First-principles data

Within rev-vdW-DF2, a sheet of Sn3PtSe8 (C2/m) (2 layers) is found to have an electron affinity (EA) of 5.16 eV.
A (0001)-oriented film of RbSn3 (thickness t ≈ 8 Å) was studied in PBEsol, where its theoretical bandgap energy equals 0.00 eV.
A sheet of GeSb2Te4 (R3m) (1 layer) was studied in rVV10 (remark: doubtful), where its electron affinity (EA) equals 5.05 eV.
Within PBE, the (100) surface of ZrO2 (Pca21) (10.6 Å film) is found to have an ionization energy of 7.08 eV.
A freestanding sheet of t-barium tin tetrafluoride (1-layer) was studied in PBEsol+D3, where its ionization energy equals 5.61 eV.
Sc (Fm-3m) was studied in r2SCAN, where its bulk modulus B_0 equals 53 GPa. When Sc (P63/mmc) is measured, the bulk modulus is 56.7 GPa (298 K).
Within PBEsol, a (001)-oriented film of magnesium monoxide (≈10 Å thick, Mg → Cu substitution at the outermost Mg sites) is found to have a work function Φ of 5.41 eV.
Within r2SCAN, Pb4Hf3ZrS12 (Pm) (remark: doubtful: it includes the strain energy of another functional's geometry) is found to have an E_f of -1.36 eV/atom.
Within HSE06@PBE, t-hafnium(IV) oxide(100) (d_slab = 3.6 Å) is found to have an ionization energy of 7.37 eV.
Within PBE+D3, the (100) surface of SrI2 (Pnma) (6.3 Å film) is found to have an ionization energy of 6.41 eV.
Within AM05, HfSi4Ti (F222, #22) (remark: doubtful: it includes the strain energy of another functional's geometry) is found to have an E_f of -0.67 eV/atom.
Within PBE, fluorite-type nickel disilicide(111) (d_slab = 15.6 Å) (remark: doubtful: it includes the strain energy of another functional's geometry) is found to have a surface energy per unit area of 1.00 J m-2.
Within PBE, yttrium sesquioxide(0001) (R-3c, #167) (d_slab = 10.1 Å) is found to have an ionization energy of 3.54 eV.
Within PBE, Au-site Cu (Cu(Au)) in A15 AuNb3 (1/8 substitution) is found to have a cell length a of 5.218 angstrom, a mean distance between the dopant and its 12 nearest neighbours of 2.857 angstrom and a change in average atomic volume of -0.762 %.
Cd3HgSSe3 (Pm, #6) was studied in r2SCAN (remark: doubtful: it includes the strain energy of another functional's geometry), where its ΔH_mix relative to Cd3HgSe4 (Pm) and Cd3HgS4 (Pm) equals -0.702 meV atom⁻¹.
Within PBEsol, NbO4V(100) (I-4m2, #119) (d_slab = 3.9 Å) is found to have a density of states within about 0.2 eV of the Fermi energy of 0.469 states/eV per atom, a degree of spin polarisation around E_F of 79.37 % and a largest local spin magnetic moment μ_spin of 1.367 Bohr magnetons.
A neutral F vacancy defect (Vac(F)) in chromic fluoride (R-3c, #167) (calculated in a cell of 32 atoms) was studied in r2SCAN, where its net spin magnetization integrated over the cell equals 25 Bohr magnetons and its largest local spin magnetic moment μ_spin equals 2.706 Bohr magnetons.
Within PBE, neutral antisite Au on the Mg sublattice (Au(Mg)) (next to 3 Au and 9 Mg) in AuMg5 (R32, #155) (calculated in a cell of 24 atoms) is found to have a density of states within about 0.4 eV of the Fermi energy of 0.354 states/eV per atom.
A neutral O vacancy (site 2 of 4) in MgZn2O3 (C2/m) (24-atom cell, from the pure elements) was studied in MACE-MPA-0 (machine-learned potential), where its E_form equals 5.20 eV.
Within PBE, the (110) surface of fluorite-type Al2Cu (Fm-3m) (16.4 Å film) is found to have a work function Φ of 4.52 eV.
F-site O (O(F)) in trilithium hexafluoroferrate (P-31m, #162) (5.56% O-doped) was studied in LDA, where its cell length a equals 4.746 angstrom, its cell length c equals 4.704 angstrom, its mean distance between the dopant and its 4 nearest neighbours equals 1.995 angstrom and its change in average atomic volume equals -1.134 %.
AlGa2Sb3(100) (Imm2, #44) (d_slab = 6.5 Å) was studied in PBEsol, where its work function Φ equals 4.77 eV.
Within PW91, Hg substituting for In (site 1 of 2) in In2Ga2Se3Te (P3m1) (1 in 8) (remark: doubtful: it includes the strain energy of another functional's geometry) is found to have an energy of substitution of 0.52 eV.
A freestanding sheet of GePTe2Ti (R3m, #160) (1-layer) was studied in LDA, where its cleaving energy equals 0.39 J m-2.
Within PBEsol, SSeZn2 (P3m1, #156) is found to have an average volume per atom of 20.7 Å³/atom.
Within PBE, WIrO4 (P21/c) is found to have an average volume per atom of 11.3 Å³/atom.
Within PBE+D3(BJ), NbSnSe3S (Pm) is found to have a volumetric mass density of 5.649 g cm⁻³, an average nearest-neighbour interatomic distance of 2.569 angstrom, a cell length a of 5.831 angstrom, a cell parameter along the b axis of 3.609 angstrom, a cell length c of 6.714 angstrom and a lattice angle β of the conventional cell of 90.81 degrees.
Within PBE, Hf4C3N (R-3m) is found to have a cell length a of 3.272 angstrom and a cell length c of 31.99 angstrom.
AlInO6Sc2 (R3, #146) was studied in PBEsol, where its cell length a equals 5.229 angstrom and its cell length c equals 13.97 angstrom.
Within PBEsol, monoclinic cobalt monogermanide(100) (d_slab = 11.4 Å) is found to have a surface energy per unit area of 2.02 J m-2.
Within PBE, ditantalum pentoxide (Cmmm, #65) (remark: doubtful: it includes the strain energy of another functional's geometry) is found to have an E_f of -2.79 eV/atom. Experiment gives Ta2O5 (phase not stated) a formation enthalpy of -3.0958 eV/atom (298 K).
Within PBE, CsCl-type caesium iodide(110) (d_slab = 6.6 Å) is found to have a theoretical min. direct gap of 3.414 eV. In the lab, bulk CsI (Pm-3m) shows a band gap of 6.2 eV.